Computed values

According to r2SCAN, Hf2CTe (P63/mmc) has a density of 11.74 g/cm³, an energy above competing phases of 23 meV/atom, a cohesive energy of 6.59 eV/atom and a states at Fermi level of 0.18 per eV per atom.

At the r2SCAN level, TiGeF6 (R3) shows a density of 3.08 g/cm³ and a cohesive energy of 4.80 eV/atom.

According to r2SCAN, Zr7B2N6 (P-3m1) has a density of 7.03 g/cm³, an energy above competing phases of 25 meV/atom, a cohesive energy of 7.15 eV/atom and a states at Fermi level of 0.29 per eV per atom.

According to PBEsol, Fe5Co5Al6Si4 (I-4) has a density of 6.55 g/cm³, an energy above competing phases of 12 meV/atom and a states at Fermi level of 0.18 per eV per atom.

According to r2SCAN, HgNbO3 (P41212) has a density of 7.50 g/cm³ and a cohesive energy of 5.22 eV/atom.

According to r2SCAN+rVV10, Li17Mg5Pd7Ge7Te4 (R3m) has a density of 4.96 g/cm³, an energy above competing phases of 34 meV/atom, a cohesive energy of 3.35 eV/atom and a states at Fermi level of 0.20 per eV per atom.

At the r2SCAN+rVV10 level, Ga4Sn (R-3m) shows a density of 6.52 g/cm³, an energy above competing phases of 127 meV/atom, a cohesive energy of 2.99 eV/atom and a states at Fermi level of 0.38 per eV per atom.

According to r2SCAN+rVV10, HgGeS (P21/m) has a density of 6.97 g/cm³, an energy above competing phases of 78 meV/atom and a cohesive energy of 2.73 eV/atom.

According to r2SCAN, Ba2La2Sc2HfRu2As2O8 (I4/mmm) has a density of 7.27 g/cm³, an energy above competing phases of 26 meV/atom, a cohesive energy of 6.46 eV/atom and a states at Fermi level of 0.23 per eV per atom.

At the r2SCAN level, Zn2Pt2SnO8 (Pnnm) shows a density of 8.68 g/cm³, an energy above competing phases of 35 meV/atom and a cohesive energy of 4.30 eV/atom.

According to r2SCAN+rVV10, HfSnCl6 (R-3) has a density of 3.96 g/cm³, an energy above competing phases of 13 meV/atom and a cohesive energy of 4.04 eV/atom.

According to r2SCAN+U+rVV10, Cs2MnZrTa2O6F6 (C2/m) has a density of 5.43 g/cm³ and an energy above competing phases of 79 meV/atom.

According to r2SCAN+rVV10, NbO2 (P21/c) has a density of 5.90 g/cm³, an energy above competing phases of 31 meV/atom, a cohesive energy of 6.94 eV/atom and a states at Fermi level of 0.39 per eV per atom. Measurements on NbO2 (I41/a) find a density of 5.9 g/cm³ (X-ray). Measurements on NbO2 (tetragonal, I41/a) find a cohesive energy of 6.9272 eV per atom (0 K).

According to r2SCAN, B3 BeSe has a density of 4.25 g/cm³, an energy above competing phases of -939 meV/atom and a cohesive energy of 4.10 eV/atom. When it is measured, the density is 4.315 g/cm³ (sphalerite) and the cohesive energy is 725 kJ/mol (heats of formation).

According to r2SCAN, Hf2BN (R-3m) has a density of 12.44 g/cm³, an energy above competing phases of 95 meV/atom, a cohesive energy of 7.24 eV/atom and a states at Fermi level of 0.21 per eV per atom.

According to r2SCAN+rVV10, Pb2SnGeTe4 (Cm) has a density of 7.27 g/cm³, an energy above competing phases of 27 meV/atom and a cohesive energy of 3.27 eV/atom.

According to r2SCAN+rVV10, Cu2Mg2Hg3CdGa2Te10 (C2) has a density of 6.15 g/cm³, an energy above competing phases of 23 meV/atom and a cohesive energy of 2.74 eV/atom.

At the r2SCAN level, alpha-ZrW2O8 shows a density of 4.99 g/cm³, an energy above competing phases of 47 meV/atom and a cohesive energy of 6.69 eV/atom. Experimentally, it has a density of 5.0345 g/cm³ (cubic, ordered, 0.3 K).

At the r2SCAN level, Al4Si (R-3m) shows a density of 2.92 g/cm³, an energy above competing phases of 127 meV/atom, a cohesive energy of 3.68 eV/atom and a states at Fermi level of 0.37 per eV per atom.

According to r2SCAN, Tm5H4F11 (P-3m1) has a density of 6.60 g/cm³ and an energy above competing phases of 142 meV/atom.

According to r2SCAN+rVV10, BaCd2Zn2Se4S (P-4m2) has a density of 5.47 g/cm³, an energy above competing phases of 54 meV/atom and a cohesive energy of 3.30 eV/atom.

According to PBEsol, Sc20Zr7N26 (R3m) has a density of 5.17 g/cm³, an energy above competing phases of 1 meV/atom and a states at Fermi level of 0.19 per eV per atom.

According to r2SCAN+rVV10, Mg3BeTe4 (P-43m) has a density of 4.04 g/cm³, an energy above competing phases of 42 meV/atom and a cohesive energy of 3.26 eV/atom.

According to r2SCAN, zinc-blende RuC has a density of 8.07 g/cm³, an energy above competing phases of 367 meV/atom and a cohesive energy of 6.59 eV/atom.

At the r2SCAN level, Sr18NiTi6Ge2O36 (Fmmm) shows a density of 5.24 g/cm³, an energy above competing phases of 11 meV/atom and a cohesive energy of 5.86 eV/atom.

At the r2SCAN+U level, Zr2TiO3 (P-62m) shows a density of 6.32 g/cm³, an energy above competing phases of 100 meV/atom and a states at Fermi level of 0.03 per eV per atom.

At the r2SCAN level, TaMo (Imma) shows a density of 13.77 g/cm³, an energy above competing phases of 8 meV/atom, a cohesive energy of 6.98 eV/atom and a states at Fermi level of 0.55 per eV per atom.

At the r2SCAN level, SrCaVMoO6 (P42) shows a density of 5.25 g/cm³, an energy above competing phases of 13 meV/atom and a cohesive energy of 5.97 eV/atom.

According to r2SCAN, double perovskite Sr2AlTaO6 (Fm-3m) has a density of 6.74 g/cm³, an energy above competing phases of -55 meV/atom and a cohesive energy of 6.59 eV/atom.

At the r2SCAN level, NaLi2In3Se3S3 (P31m) shows a density of 4.66 g/cm³, an energy above competing phases of 70 meV/atom and a cohesive energy of 3.34 eV/atom.

According to r2SCAN, SnGeTe2 (P21/m) has a density of 6.11 g/cm³, an energy above competing phases of 45 meV/atom and a cohesive energy of 3.03 eV/atom.

According to r2SCAN, CaLaO2(O2) (Cm) has a density of 4.37 g/cm³, an energy above competing phases of 113 meV/atom and a cohesive energy of 5.43 eV/atom.